DFT results

The band of the bend of OH bonded to Si (mixed with the Si-O stretch of OH bonded to Si; the higher in wavenumber of 2 such; one mode per cell) at the reacting site before the step O-SiH2I* + H2O → O-SiH2(OH)* + HI (earlier: SiH2I2 binds at O-H and loses I as HI) on α-cristobalite SiO2(101) with 4.9 single silanols per nm² (1.6 nm² cell) was studied in DFT-PBEsol (remark: not checked against measurements; rough, from few k-points), where its absolute IR intensity A per cell (E ∥ surface, both directions summed) equals 95 km/mol.